HfO₂/SiO₂ stack on Si(110), Si dangling bond (backed by three Si, a centre of the Pb family) near the interface, 0.6 Å into the Si from interface 4, the lower (110) face of Si against SiO2, total charge 0, reaction: Si• + H2 → Si-H + H by r2SCAN + transition-state theory with a kT/h prefactor (remark: one path at one site in one model; the released atom ends up bonded, not free; the same calculation in HSE06 missed its lab check) => common logarithm of the forward rate coefficient in s⁻¹, with zero-point correction, at 125 °C 3.1, common logarithm of the forward rate coefficient in s⁻¹, with zero-point correction, at 400 °C 7.3, log10 of the ZPE-corrected reverse rate constant in s⁻¹ at 125 °C 4.3, log10 of the ZPE-corrected reverse rate constant in s⁻¹ at 400 °C 8.0
Si DB backed by three O atoms near the Si(001)/SiO₂ interface, 3.1 Å into the amorphous SiO2 from interface 1, total charge 0, reaction: Si• + HCl → Si-Cl + H by r2SCAN + transition-state theory with a kT/h prefactor (remark: one path at one site in one model; not checked against measurements) => common logarithm of the forward rate coefficient in s⁻¹, with zero-point correction, at 125 °C 8.5, common logarithm of the forward rate coefficient in s⁻¹, with zero-point correction, at 400 °C 10.5, log10 of the ZPE-corrected reverse rate constant in s⁻¹ at 125 °C 2.5, log10 of the ZPE-corrected reverse rate constant in s⁻¹ at 400 °C 7.0
dangling bond of As3≡Ga• type near the In₀.₅Ga₀.₅As(110)/Al₂O₃ interface, 1.2 Å into the In0.5Ga0.5As from interface 1, the upper (110) face of In0.5Ga0.5As against Al2O3, total charge 0, reaction: Ga-H + H′2 → Ga-H′ + HH′ by HSE06 + transition-state theory with a kT/h prefactor (remark: one path at one site in one model; not checked against measurements) => common logarithm of the forward rate coefficient in s⁻¹, with zero-point correction, at 125 °C 3.7, common logarithm of the forward rate coefficient in s⁻¹, with zero-point correction, at 400 °C 7.7, log10 of the ZPE-corrected reverse rate constant in s⁻¹ at 125 °C -2.6, log10 of the ZPE-corrected reverse rate constant in s⁻¹ at 400 °C 4.0